DFT results

Formula & System & Functional & Remark & Result \\
\hline
bare Ru(0001) & reaction EtI → I* + C2H5* (EtI = iodoethane), 1.01 nm² cell & r2SCAN+rVV10 & - & Bader charge of the reacting C atom at the transition state -0.09 e; Bader charge of the reacting I atom at the transition state -0.08 e \\
OH-terminated amorphous SiO$_2$ (4.1 OH nm⁻²) & reaction [C3H8Si]H* + RuO4 → [C3H8Si]ORuO2(OH)* at a full inhibitor layer of (dimethylamino)trimethylsilane (bound by SiMe3(NMe2) + H* → SiC3H9* + C2H7N; 2.8 per nm²), surface cell area 1.45 nm² & r2SCAN+rVV10 & an unconfirmed saddle; one patch of a glass that a learned potential made; the slab has a lower form & Bader charge of the reacting C atom at the transition state -0.78 e; Bader charge of the reacting H atom at the transition state 0.43 e \\
diamond(111), with one H on each top C atom & reaction C-H* + SiMe3(NMe2) → C-SiMe3* + HNMe2 (ligand exchange on a hydrogen-ended surface), 0.88 nm² supercell & r2SCAN+rVV10 & a structure isn't fully relaxed & Bader charge of the reacting C atom at the transition state -0.17 e; Bader charge of the reacting H atom at the transition state 0.40 e; Bader charge of the reacting Si atom at the transition state 2.32 e; Bader charge of the reacting N atom at the transition state -1.14 e \\
bare (111) face of copper & reaction C4H10N* → C4H9N + H* at a full inhibitor layer of butylamine (bound by BuNH2 → C4H10N* + ½ H2; 6.1 per nm²), surface cell area 1.48 nm² & r2SCAN+rVV10 & - & Bader charge of the reacting C atom at the transition state 0.53 e; Bader charge of the reacting N atom at the transition state -1.19 e; Bader charge of the reacting H atom at the transition state -0.23 e \\
bare (110) face of molybdenum & reaction CHO2* → H* + CO2 at a full inhibitor layer of HCOOH (bound by HCOOH → CHO2* + ½ H2; 7.2 per nm²), surface cell area 1.54 nm² & r2SCAN+rVV10 & - & Bader charge of the reacting C atom at the transition state 1.55 e; Bader charge of the reacting H atom at the transition state -0.17 e \\
bare (110) face of tungsten & reaction Mo(PhEt)2 → C16H19Mo* + H* (by C-H scission; Mo(PhEt)2 = bis(ethylbenzene)molybdenum) at a full inhibitor layer of butanal (bound by butanal → C4H7O* + ½ H2; 4.0 per nm²), less one molecule per cell,, surface cell area 1.48 nm² & r2SCAN+rVV10 & - & Bader charge of the reacting C atom at the transition state -0.23 e; Bader charge of the reacting H atom at the transition state -0.18 e \\
β-phase Si$_3$N$_4$(0001) at coverages of 6.0 NH$_2$ nm⁻² and 6.0 NH nm⁻² & reaction N-SiH2(NEt2)* + N → N-SiH2(NEtCHMe)* + NH (hydrogen abstraction by a radical; following N-H* + SiH2(NEt2)2 → N-SiH2(NEt2)* + HNEt2; the grafted Si is bonded to one NH of the surface), cell area 1.50 nm² & r2SCAN+rVV10 & charges from the smooth valence density & Bader charge on the reacting C atom in the transition state 0.36 e; Bader charge on the reacting H atom in the transition state 0.26 e; Bader charge on the reacting N atom in the transition state -0.31 e \\
bare NiAl(110) & etch step CH3F(g) → CH3 (on 1 Al and 2 Ni) + F (on 1 Al) (CH3F breaking its C-F bond), 0.92 nm² cell & r2SCAN+rVV10 & - & Bader charge of the reacting C atom at the transition state 0.09 e; Bader charge of the reacting F atom at the transition state -0.80 e \\
4H-SiC(0001) with a monolayer of H (one on each outermost Si atom) & etch step (*C)3SiF + HF(g) → (*C)2SiF2 + *CH (HF breaking the Si-C back bond), cell area 0.98 nm² & r2SCAN+rVV10 & on the hexagonally stacked one of this polytype's two terraces; charges from the smooth valence density & Bader charge of the reacting C atom at the transition state -2.60 e; Bader charge of the reacting Si atom at the transition state 2.90 e; Bader charge of the reacting F atom at the transition state -0.79 e; Bader charge of the reacting H atom at the transition state 0.56 e \\